Simulation summary

Formula & System & Method & Remark & Lower limit of log10 of the uptake rate on Ru(0001) over that on HfO2 (150 °C) & Lower limit of log10 of the uptake rate on Ru(0001) over that on HfO2 (250 °C) & Lower limit of log10 of the uptake rate on Ru(0001) over that on HfO2 (350 °C) & Upper limit of log10 of the uptake rate on Ru(0001) over that on HfO2 (150 °C) & Upper limit of log10 of the uptake rate on Ru(0001) over that on HfO2 (250 °C) & Upper limit of log10 of the uptake rate on Ru(0001) over that on HfO2 (350 °C) \\
\hline
bare Ru(0001) vs. a-HfO2 (6.7 OH/nm²) & initial uptake of (benzene)(1,3-cyclohexadiene)ruthenium with no inhibitor, precursor at 10 Pa & transition-state theory on rev-vdW-DF2//r2SCAN+rVV10 (no better than guessing on published processes) & this method missed its lab check on sticking probabilities; first steps on ideal surfaces, not a film's selectivity; one patch of a glass that a learned potential made; the limits are for a further step that takes 1 s or no time; this approach missed its lab check on selectivity; uptake on HfO2 may be too low; uptake on Ru(0001) may be too high & 9.5 & 8.9 & 8.4 & 14.9 & 15.7 & 16.2 \\